First-principles data

DFT-HSE06 gives YZn [#63] a lowest optical phonon frequency at Γ (imaginary shown as negative) of 104.6 cm^-1.

SevenNet-l3i5 (machine-learned potential) predicts that CsK$_2$Tl$_2$H$_5$ [#12] (remark: doubtful: it relaxed to a cell whose proportions differ from the given one's by over 8%) has a lowest optical phonon frequency at Γ (imaginary shown as negative) of 21.08 cm^-1.

In the lab, unstrained Mg2C (cubic, Fm-3m) shows a density of 2.503 g/cm³. DFT-r2SCAN gives antifluorite dimagnesium carbide (+1.5% biaxial strain in the (110) plane) a mass per unit volume of 2.466 g cm⁻³, a mean NN distance of 2.349 Å, a shortest bond length from Mg to its first coordination sphere of 2.349 Å, a distance from magnesium to the furthest atom in its first coordination sphere of 2.385 Å and an ε$_⊥$ (normal to the (110) plane) of -0.596 %.

N12 gives Pb$_5$Sn$_3$ [#160] a DOS near E$_F$ (about ±0.2 eV) of 0.227 states/eV per atom.